## ordered GeSe0.75S0.25 (P-1, #2), Ti interstitial, an ordered alloy
r2SCAN+rVV10 with HSE06 band edges results
remark: a lower state may be missing; less sure for a partly filled d or f shell
(+3/+2) defect level above the top of the valence band: 0.46 eV
(+3/+2) defect level below the bottom of the conduction band: 0.99 eV
(+2/0) defect level above the top of the valence band: 0.88 eV
(+2/0) defect level below the bottom of the conduction band: 0.58 eV

## alpha-quartz silicon(IV) oxide, defect pair of O-site S and Si-site Sn, net spin 0 μB at charge +2 and 1 μB at charge +1, in a metastable form at charge +2
DFT-r2SCAN results
remark: it has rearranged away from the named sites; one charge is never the lowest (negative U); one charge would lose its carrier to a band; this method missed its lab check
(+2/+1) defect level above the top of the valence band: -0.48 eV
(+2/+1) defect level below the bottom of the conduction band: 7.09 eV

## tetragonal PbTiO3 (P4mm), Bi on Ti's site
r2SCAN with HSE06 band edges results
remark: spin-orbit coupling matters here, and is left out; the host's gap is unsure; this method missed its lab check
(+1/−1) defect level above the top of the valence band: 0.84 eV
(+1/−1) defect level below the bottom of the conduction band: 2.21 eV

## beta-gallium sesquioxide (C2/m, #12), defect pair of Ga-site Ca and a vacancy on the O sublattice, on the Ga site with 4 O neighbours at a mean 1.84 Å and the O site with 3 Ga neighbours at a mean 1.91 Å, net spin 1 μB at charge +2 and 0 μB at charge +1, in a metastable form at charge +1
DD-r2SCAN results
(+2/+1) defect level above the top of the valence band: 1.30 eV
(+2/+1) defect level below the bottom of the conduction band: 4.24 eV